Computed values

Ba2Mn3As2O2 (I-4m2)
functional: GGA-PBEsol
remark: doubtful: the average over energy may be far from the value at the Fermi level itself, and can even change the other way
DOS spin polarization near E_F: -16.53 %

TiNbRu4Al2 (R-3m), Sn_Nb, substitution level 1/4
functional: GGA-PBE
ΔE_sub: 1.13 eV

CsAl3 (F222), Cd substituting for Al (4-fold site), 1 in 18
functional: LDA
remark: doubtful: it includes the strain energy of another functional's geometry
ΔE_sub: 0.05 eV

KEuAu2Al2 (Cm), Li_Au (7-fold site), doped with 25% lithium
functional: GGA-PBE
remark: doubtful
average DOS within approximately ±0.4 eV of the Fermi level: 0.939 states/eV per atom
DOS spin polarization near E_F: 57.41 %

WAsBr (P63mc), freestanding sheet, 2 monolayers
functional: rev-vdW-DF2
cleavage energy E_cl: 0.70 J/m2

graphite (C) (P63/mmc), under +3% of biaxial strain in the (0001) plane
functional: rVV10
lattice parameter along the a axis: 2.544 Å
c-axis length: 6.743 Å
measured: unstrained C (graphite (A9), P63/mmc): a = 2.461, c = 6.707 Å

TaNbS4 (P-3m1), Br substituting for S (site 1 of 4), 4.17% Br
functional: PBE+D3(BJ)
lattice parameter along the a axis: 3.337 Å
c-axis length: 23.16 Å
doped-site bond distance d_avg, averaged over the 3 nearest neighbours: 2.734 Å
ΔV/V (per-atom volumes): 1.228 %

Al2InB3SbAs5 (Cm)
functional: AM05
remark: doubtful: it includes the strain energy of another functional's geometry
formation energy per atom: 0.12 eV atom⁻¹

NiAg(11-20) slab (P-6m2), slab thickness = 5.4 Å
functional: LDA
remark: doubtful: it includes the strain energy of another functional's geometry
surface energy σ: 1.61 J/m2

Ga4GeS8(110) slab (C2/m), slab thickness = 7.0 Å
functional: GGA-PBE
remark: doubtful: the cells may differ in a second way, such as a distortion that only some of them made, so their differences needn't come from the stated change
ionization energy: 6.45 eV

GeSn2N4 (R3m)
functional: HSE
theoretical band gap: 1.14 eV

WTiO4(100) slab (Pmma), slab thickness = 5.9 Å
functional: GGA-PBEsol
average DOS within approximately ±0.2 eV of the Fermi level: 0.179 states/eV per atom

InSbSeTe2 (R3m)
functional: HSE03
theoretical band gap: 0.43 eV

silver fluorosulfate (C2/m)
functional: SevenNet-l3i5+D3(BJ) (machine-learned potential)
remark: without LO-TO splitting
top zone-centre optical mode: 1197 cm-1

2H-tantalum disulfide (P63/mmc), As_S, substitution level 1/16
functional: PBE+D3(BJ)
ΔE_sub: 2.34 eV

ordered Zr0.5Ti0.5S3, freestanding sheet
functional: r²SCAN
reciprocal of the direction-averaged inverse hole effective mass: 0.486 m_0
average in-plane Young's modulus Y_2D: 91.00 N/m
alloy formation energy referenced to the corresponding TiS3 and ZrS3 sheets: 16.70 meV atom⁻¹

BiSb3Ta4Se16, freestanding sheet
functional: PET-MAD-S 1.6 (machine-learned potential)
alloy formation energy referenced to the corresponding SbTaSe4 and BiTaSe4 sheets: 0.644 meV atom⁻¹

NiCuSi (F-43m)
functional: GGA-PBEsol
lattice parameter along the a axis: 5.370 Å

Ag3Br2I (I4/mmm)
functional: GGA-PBEsol
V/N: 24.2 Å3/atom

Al3P2As(11-20) slab (P3m1), slab thickness = 5.9 Å
functional: LDA
E_vac − E_CBM: 5.29 eV

HfZr (P-6m2), neutral Hf-on-Zr antisite, 36-atom cell, Hf-rich
functional: r²SCAN
E_f: 0.01 eV

HfMoN2(11-20) slab (P-6m2), slab thickness = 4.5 Å
functional: GGA-PBEsol
work function Φ: 3.76 eV

VPtNi (Imm2)
functional: GGA-PBEsol
V/N: 12.6 Å3/atom

strontium hydride bromide (P4/nmm), Te_Br, substitution level 1/16
functional: RPBE
theoretical widest gap in the density of states around E_F: 3.113 eV
theoretical HOMO-LUMO gap: 0.410 eV